Calculated properties

amorphous HfO2 with 6.7 OH per nm², reaction O-[C3H9Si]* + LaCp3 → O-La(C5H5)2* + [C3H9Si]C5H5 (LaCp3 = tris(cyclopentadienyl)lanthanum) at a full inhibitor layer of (dimethylamino)trimethylsilane (bound by SiMe3(NMe2) + H* → SiC3H9* + C2H7N; 2.5 per nm²), 1.19 nm² cell, gas at 10 Pa by transition-state theory on HSE06-D3(BJ)//r²SCAN+rVV10 (remark: not checked against measurements; one patch of a glass that a learned potential made; with estimated vibrations) → common logarithm of the net per-site reaction rate in s⁻¹ at 150 °C, competition from other reactions ignored -27.5, common logarithm of the net per-site reaction rate in s⁻¹ at 250 °C, competition from other reactions ignored -22.5, common logarithm of the net per-site reaction rate in s⁻¹ at 350 °C, competition from other reactions ignored -19.2
W (110), bare, reaction AlEt3 → AlEt2* + Et* (AlEt3 = triethylaluminium) at a full inhibitor layer of butanethiol (bound by BuSH → C4H9S* + ½ H2; 6.1 per nm²), lateral cell area: 1.48 nm² by optB88-vdW//r²SCAN+rVV10 (remark: not checked against measurements; from a constrained structure, not a true saddle) → transition-state energy referenced to the reactants at infinite separation 4.73 eV, activation barrier from the adsorbed state 5.41 eV, ETS(inhibited) − ETS(uninhibited), each at its best site 6.88 eV
Ru (0001), bare, bis(hexafluoroacetylacetonato)copper adsorbed, lateral cell area: 1.57 nm² by r²SCAN+rVV10 (remark: crowded by its periodic images; the adsorbed molecule has a nearly broken bond) → nearest-neighbor distance from the molecule's C to surface Ru 2.13 Å, nearest-neighbor distance from the molecule's Cu to surface Ru 2.64 Å, nearest-neighbor distance from the molecule's O to surface Ru 2.18 Å, maximum Cu-O bond elongation upon adsorption 25 %, net QTAIM (Bader) charge of the adsorbed species -2.37 e
a-Al2O3 with an OH site density of 7.2 sites/nm², reaction O-H* + MoO2Cl2 → O-MoO2Cl* + HCl at a full inhibitor layer of (dimethylamino)dimethyl(octyl)silane (bound by SiMe2(nOct)(NMe2) + H* → SiC10H23* + C2H7N; 2.7 per nm²), 1.11 nm² surface unit cell, gas-phase pressure of 10 Pa by transition-state theory on optB88-vdW//r²SCAN+rVV10 (remark: not checked against measurements; an unconfirmed saddle; one patch of a glass that a learned potential made; the slab has a lower form; with estimated vibrations) → common logarithm of the net per-site reaction rate in s⁻¹ at 250 °C, competition from other reactions ignored -8.6, common logarithm of the net per-site reaction rate in s⁻¹ at 400 °C, competition from other reactions ignored -7.1, common logarithm of the net per-site reaction rate in s⁻¹ at 550 °C, competition from other reactions ignored -6.1
a-SiO2 with an OH site density of 4.1 sites/nm², dicarbonyl(methylcyclopentadienyl)(nitrosyl)molybdenum adsorbed on a full inhibitor layer of acetic acid (bound by AcOH + OH* → C2H3O2* + H2O; 3.4 per nm²), less one molecule per cell,, lateral cell area: 1.45 nm² by transition-state theory on rev-vdW-DF2//r²SCAN+rVV10 (remark: not checked against measurements; one patch of a glass that a learned potential made; the slab has a lower form; with estimated vibrations) → kB T² d ln k_des/dT for molecular desorption at 250 °C 0.51 eV, common logarithm of k_des in s⁻¹ for the molecularly adsorbed species leaving intact at 150 °C 11.8, common logarithm of k_des in s⁻¹ for the molecularly adsorbed species leaving intact at 250 °C 13.0
bare TiN(100) surface, reaction Ir(acac)3 → IrC5H7O2* + C5H7O2* + C5H7O2* (in which further bonds part too; Ir(acac)3 = tris(acetylacetonato)iridium), 1.78 nm² surface unit cell, gas-phase pressure of 10 Pa by transition-state theory on optB88-vdW//r²SCAN+rVV10 (remark: r2SCAN+rVV10 missed its lab check on sticking probabilities; a structure isn't fully relaxed) → log10 of the reactive sticking probability at 250 °C 0.0
β-Si3N4(0001) slab with coverages of 6.0 nm⁻² for Si-H and 6.0 nm⁻² for NH, reaction Si-H* + Ru(EtCp)2 → Si-Ru(EtCp)* + EtCpH (Ru(EtCp)2 = bis(ethylcyclopentadienyl)ruthenium), lateral cell area: 1.50 nm² by r²SCAN+rVV10 (remark: not checked against measurements) → E(adsorbed products) − E(separated reactants) 1.46 eV, reaction energy from the separated reactants to the separated products 1.99 eV, by-product desorption energy 0.53 eV
hydroxylated (0001) face of hexagonal La2O3 at an areal OH density of 10.0 nm⁻², reaction Ru(tmm)(CO)3 → Ru(tmm)(CO)2* + CO (Ru(tmm)(CO)3 = tricarbonyl(trimethylenemethane)ruthenium) at a full inhibitor layer of aniline (bound by aniline + OH* → C6H6N* + H2O; 3.3 per nm²), 1.20 nm² surface unit cell, gas-phase pressure of 10 Pa by transition-state theory on optB88-vdW//r²SCAN+rVV10 (remark: not checked against measurements; from a constrained structure, not a true saddle; the final products' energy is unknown; the slab has a lower form; the surface has many forms, and lower ones may exist; with estimated vibrations) → common logarithm of the net per-site reaction rate in s⁻¹ at 150 °C, competition from other reactions ignored -35.9, common logarithm of the net per-site reaction rate in s⁻¹ at 250 °C, competition from other reactions ignored -29.3, common logarithm of the net per-site reaction rate in s⁻¹ at 350 °C, competition from other reactions ignored -24.8
bare Mo(110), reaction [C4H7O]* + MoCl5 → Cl* + [C4H7O]MoCl4* at a full inhibitor layer of butanal (bound by butanal → C4H7O* + ½ H2; 5.9 per nm²), less one molecule per cell,, 1.54 nm² cell, gas at 10 Pa by transition-state theory on optB88-vdW//r²SCAN+rVV10 (remark: not checked against measurements; each molecule is taken to wait as the bound ion; from a constrained structure, not a true saddle; the adsorbed precursor is ionized, so this holds only at about one per cell; the rate leaves out the wait in a deeper state, so may be far too fast; the top may be a constrained point on the way into the layer; with estimated vibrations) → common logarithm of the forward reaction rate coefficient (per second, from the adsorbed state) at 400 °C 8.2
Si(100)-(2×1), with one H on each dimer atom, carrying the product of Mo(MeCp)(CO)2(NO) → Mo(MeCp)(CO)(NO)* + CO, reaction MoH(MeCp)(CO)(NO)* + H2 → MoH2(CO)(NO)* + MeCpH, lateral cell area: 1.18 nm² by r²SCAN+rVV10 (remark: not checked against measurements; a lower path may exist) → activation barrier from the adsorbed state 1.49 eV, transition-state energy referenced to the reactants at infinite separation 1.43 eV
hydrogen-terminated 4H-SiC(0001) surface with one H bonded to each topmost Si, reaction Ru(PhEt)(Et-chd) → Ru(PhEt)* + Et-chd (Ru(PhEt)(Et-chd) = (1-ethyl-1,4-cyclohexadiene)(ethylbenzene)ruthenium), lateral cell area: 0.98 nm² by optB88-vdW//r²SCAN+rVV10 (remark: r2SCAN+rVV10 missed its lab check on barriers; a lower path may exist; a structure isn't fully relaxed; crowded by its periodic images; on the hexagonally stacked one of this polytype's two terraces; the saddle may be that of another motion) → activation barrier from the adsorbed state 1.73 eV, transition-state energy referenced to the reactants at infinite separation 0.72 eV
bare NiAl(110) surface, reaction Hf(MeCp)2Me(OMe) → Hf(MeCp)2(OMe)* + Me* (Hf(MeCp)2Me(OMe) = methoxo(methyl)bis(methylcyclopentadienyl)hafnium), lateral cell area: 0.92 nm² by RPBE//r²SCAN+rVV10 (remark: not checked against measurements) → reaction energy from the separated reactants to the adsorbed products, with the surface annealed 1.58 eV
Cu (100), bare, reaction MoCl5 → MoCl4* + Cl* at a full inhibitor layer of (dimethylamino)trimethylsilane (bound by SiMe3(NMe2) → SiC5H14N* + ½ H2; 2.0 per nm²), less one molecule per cell,, lateral cell area: 1.01 nm² by rev-vdW-DF2//r²SCAN+rVV10 (remark: not checked against measurements) → transition-state energy referenced to the reactants at infinite separation -3.11 eV, activation barrier from the adsorbed state 0.32 eV, ETS(inhibited) − ETS(uninhibited), each at its best site -0.15 eV, E(adsorbed products) − E(separated reactants) -3.31 eV
disordered RuO2 layer on Ru(0001), with 3.8 OH per nm² (a model of ruthenium's native oxide), reaction C2H3O2* + H2 → AcOH + H* at a full inhibitor layer of acetic acid (bound by AcOH + OH* → C2H3O2* + H2O; 3.8 per nm²), 1.57 nm² cell by r²SCAN+rVV10 (remark: one patch of a glass that a learned potential made) → H–O separation at the saddle point for the bond that forms 1.13 Å, H-H separation in the transition state, bond broken in the reaction 1.10 Å, O-Ru interatomic distance at the TS geometry (shorter of two bonds broken in the reaction) 2.14 Å, oxygen–ruthenium distance in the transition state for the longer of the two such bonds broken in the reaction 2.29 Å, lower bound on the saddle-point imaginary frequency 417 1/cm, ZPE(TS) − ZPE(separated reactants) 0.09 eV
hydroxylated monoclinic ZrO2(-111), with 4.5 bridging OH per nm², carrying the product of O-H* + Ru(EtCp)(dmpd) → O-Ru(EtCp)* + Hdmpd, H2 adsorbed, lateral cell area: 1.33 nm² by HSE06-D3(BJ)//r²SCAN+rVV10 (remark: not checked against measurements; includes a rearrangement of the surface) → non-dissociative adsorption energy (negative if bound) -0.12 eV